DFT results

Crystal & Space group & System & Method & Result \\
\hline
monoclinic B7N4P3 & Cm & nanosheet, N = 2 layers & HSE06+D3 & calculated minimum direct band gap 1.865 eV \\
tetragonal HfNiSi2 (1 0 0) surface & P4/nmm & t_film = 11.0 Å & r2SCAN+rVV10 & WF 4.48 eV \\